First-principles data

compound & space group & system & theory & calculated band gap [eV] \\
\hline
Ba2AlAs & Amm2 & - & PBE & 0.00 \\
(11$\bar{2}$0) rhombohedral PbCdTe$_{2}$ surface & R$\bar{3}$m & 6.6 Å thick film & LDA & 0.00 \\
(11$\bar{2}$0) trigonal ordered Ga$_{0.5}$Al$_{0.5}$N surface & P3m1 & 6.3 Å thick film & HSE06@PBE & 3.53 \\
InGa2P3 & P63mc & (10-10) surface, 3.4 Å film & HSE06@PBE & 2.77 \\